Calculated properties

Task: estimate the r2SCAN with HSE06 band edges result for a lead-on-zinc substitution in GaInZnO4 (space group R3m, no. 160).
Answer: zero phonon line (hole capture at charge +1) 1.91 eV, relaxation energy (hole capture at charge +1) 0.84 eV, mean phonon energy (hole capture at charge +1) 59 meV, lower bound on the Huang Rhys factor (hole capture at charge +1) 14.2, classical barrier to nonradiative capture (hole capture at charge +1) 0.34 eV and emission width at 300 K (hole capture at charge +1) 0.58 eV